Computed values

tetragonal P42/nmc phase of ZrO₂ with La on 6.25% of the cation sublattice, 1.56% of O sites vacant for charge compensation and a further 3.12% vacant without compensation, no applied stress, one SQS realization with cell contents Zr₃₀La₂O₆₁ by DFT-PBEsol (remark: not checked against measurements) => mean electronic dielectric constant 6.15
polar orthorhombic (Pca21) Hf0.5Zr0.5O2 with W on 6.25% of the cation sites and compensating vacancies on 3.12% of the cation sites, stress-free, one quasi-random Zr15Hf14W2O64 cell by DFT (LDA) (remark: not checked against measurements) => mean electronic dielectric constant 5.47
tetragonal (P42/nmc) HfO₂:Y with Y at a cation-site fraction of 6.25% and compensating V_O at an O-site fraction of 1.56%, epitaxially strained to the (111) plane of the polar phase at -2% biaxial strain, in its own lowest-energy orientation, single Hf₃₀Y₂O₆₃ SQS by DFT (LDA) (remark: not checked against measurements; the tetragonal cell is distorted, and is tetragonal only on average) => mean electronic dielectric constant 5.12
polar orthorhombic (Pca21) ZrO₂ with In on 6.25% of the cation sites and Nb on 6.25% of the cation sites, no applied stress, one SQS realization with cell contents Zr₂₈In₂Nb₂O₆₄ by DFT-PBEsol (remark: not checked against measurements) => mean electronic dielectric constant 5.60
polar orthorhombic (Pca21) HfO₂ with Nd on 18.8% of the cation sites and compensating vacancies on 4.69% of the O sites, no applied stress, one SQS realization with cell contents Hf₂₆Nd₆O₆₁ by r2SCAN+rVV10 (remark: not checked against measurements; the polar phase is strongly distorted) => mean electronic dielectric constant 4.60
In-substituted m-phase HfO₂ (P21/c) with an In cation fraction of 12.5% and a compensating O-vacancy fraction of 3.12%, no applied stress, one SQS realization with cell contents Hf₂₈In₄O₆₂ by DFT (r2SCAN) (remark: not checked against measurements) => mean electronic dielectric constant 4.46
ZrO₂ in the monoclinic P21/c phase, La substituting on 3.12% of cation sites and F on 1.56% of anion sites, no applied stress, one SQS realization with cell contents Zr₃₁LaO₆₃F by r2SCAN+rVV10 (remark: not checked against measurements) => mean electronic dielectric constant 4.85
tetragonal (P42/nmc) Hf0.5Zr0.5O2 with La on 3.12% of the cation sites, Ga on 3.12% of the cation sites and compensating vacancies on 1.56% of the O sites, stress-free, one quasi-random Hf15Zr15LaGaO63 cell by r2SCAN+rVV10 (remark: not checked against measurements; the cell is held, and may deform if free) => mean electronic dielectric constant 4.87
polar Pca2₁ phase of Hf₀.₅Zr₀.₅O₂ with 18.8 cat.% Sn, no applied stress, one SQS realization with cell contents Hf₁₃Zr₁₃Sn₆O₆₄ by DFT (r2SCAN) (remark: not checked against measurements) => mean electronic dielectric constant 4.77
tetragonal (P42/nmc) ZrO2, clamped to the polar phase's (111) plane at -2% biaxial strain, in its own lowest orientation by DFT (r2SCAN) (remark: not checked against measurements) => mean electronic dielectric constant 5.04
tetragonal P42/nmc phase of Hf₀.₅Zr₀.₅O₂ with Y on 6.25% of the cation sublattice, 1.56% of O sites vacant for charge compensation and a further 3.12% vacant without compensation, no applied stress, one SQS realization with cell contents Hf₁₅Zr₁₅Y₂O₆₁ by DFT (r2SCAN) (remark: not checked against measurements) => mean electronic dielectric constant 5.19
Y/V co-substituted ZrO₂ (monoclinic, P21/c) with cation fractions of 3.12% and 3.12%, respectively, no applied stress, one SQS realization with cell contents Zr₃₀YVO₆₄ by r2SCAN+rVV10 (remark: not checked against measurements) => mean electronic dielectric constant 4.96
tetragonal (P42/nmc) Hf0.5Zr0.5O2 with Ca on 6.25% of the cation sites and compensating vacancies on 3.12% of the O sites, stress-free, one quasi-random Hf15Zr15Ca2O62 cell by hybrid DFT (HSE06) (remark: not checked against measurements; the tetragonal cell is distorted, and is tetragonal only on average) => mean electronic dielectric constant 4.46
Sn-doped tetragonal Hf₀.₅Zr₀.₅O₂ (P42/nmc) with 37.5% of the cation sites substituted, no applied stress, one SQS realization with cell contents Sn₁₂Hf₁₀Zr₁₀O₆₄ by DFT (r2SCAN) (remark: not checked against measurements; the tetragonal cell is distorted, and is tetragonal only on average; the cell is held, and may deform if free) => mean electronic dielectric constant 4.63
tetragonal (P42/nmc) Hf₀.₇₅Zr₀.₂₅O₂:La with La at a cation-site fraction of 6.25% and compensating V_O at an O-site fraction of 1.56%, no applied stress, one SQS realization with cell contents Hf₂₃Zr₇La₂O₆₃ by r2SCAN+rVV10 (remark: not checked against measurements; the tetragonal cell is distorted, and is tetragonal only on average; the cell is held, and may deform if free; the atoms moved further after the cell was relaxed, which leaves some stress) => mean electronic dielectric constant 4.80
tetragonal (P42/nmc) Hf0.5Zr0.5O2 with Sb on 12.5% of the cation sites and compensating vacancies on 3.12% of the O sites, stress-free, one quasi-random Hf14Zr14Sb4O62 cell by hybrid DFT (HSE06) (remark: not checked against measurements; the tetragonal cell is distorted, and is tetragonal only on average) => mean electronic dielectric constant 4.73
(Al, Ta)-codoped t-Hf₀.₅Zr₀.₅O₂ (P42/nmc) with dopants on 3.12% and 3.12% of cation sites, respectively, no applied stress, one SQS realization with cell contents Hf₁₅Zr₁₅AlTaO₆₄ by DFT-PBEsol (remark: not checked against measurements; the cell is held, and may deform if free) => mean electronic dielectric constant 5.34
monoclinic (P21/c) ZrO2 with Sn on 3.12% of the cation sites, stress-free, one quasi-random Zr31SnO64 cell by DFT (r2SCAN) (remark: not checked against measurements) => mean electronic dielectric constant 4.84
tetragonal (P42/nmc) Hf₀.₅Zr₀.₅O₂:Zn with Zn at a cation-site fraction of 9.38% and compensating V_O at an O-site fraction of 4.69%, no applied stress, one SQS realization with cell contents Zr₁₅Hf₁₄Zn₃O₆₁ by DFT (LDA) (remark: not checked against measurements; the tetragonal cell is distorted, and is tetragonal only on average) => mean electronic dielectric constant 5.22
polar o-phase HfO₂ with Si on 6.25% of cation sites, the dopants occupying neighbouring cation planes one after another, perpendicular to the Pca2_1 c axis, fully relaxed Hf₃₀Si₂O₆₄ supercell by DFT (r2SCAN) (remark: not checked against measurements) => mean electronic dielectric constant 4.59
tetragonal Hf₀.₅Zr₀.₅O₂ (P42/nmc), epitaxially strained to the (111) plane of the polar phase at -2% biaxial strain, in its own lowest-energy orientation, single Hf₁₆Zr₁₆O₆₄ SQS by DFT-PBEsol (remark: not checked against measurements; the tetragonal cell is distorted, and is tetragonal only on average) => mean electronic dielectric constant 5.19
Dy-substituted m-phase HfO₂ (P21/c) with a Dy cation fraction of 6.25% and a compensating O-vacancy fraction of 1.56%, no applied stress, one SQS realization with cell contents Hf₃₀Dy₂O₆₃ by DFT-PBEsol (remark: not checked against measurements) => mean electronic dielectric constant 4.87
tetragonal (P42/nmc) HfO₂:Pr with Pr at a cation-site fraction of 6.25% and compensating V_O at an O-site fraction of 1.56%, no applied stress, one SQS realization with cell contents Hf₃₀Pr₂O₆₃ by DFT (LDA) (remark: not checked against measurements; the tetragonal cell is distorted, and is tetragonal only on average; the cell is held, and may deform if free) => mean electronic dielectric constant 5.13
tetragonal (P42/nmc) ZrO₂:Sc with Sc at a cation-site fraction of 6.25% and compensating V_O at an O-site fraction of 1.56%, epitaxially strained to the (001) plane of the polar phase at 0% biaxial strain, in its own lowest-energy orientation, single Zr₃₀Sc₂O₆₃ SQS by r2SCAN+rVV10 (remark: not checked against measurements) => mean electronic dielectric constant 5.03